According to PBEsol ΔSCF on r2SCAN+rVV10 geometries, a surface O atom (bonded to H and Si, and to Ti of the adsorbate; 3.3 Å below the adsorbate-free surface's top heavy atom) beside intact adsorbed TiBr4 on α-cristobalite SiO2(101) surface with 2.4 OSi(CH3)3 and 2.4 OH groups per nm² (coverage = 0.61/nm2) (remark: its lab check passed, but had no case like this; one of several forms of this termination) has a binding energy Eb of the oxygen 1s level with respect to the vacuum level of the surface without adsorbates (calibrated to one measured line) of 538.15 eV and an O 1s core-level shift with respect to the substrate line of 0.93 eV.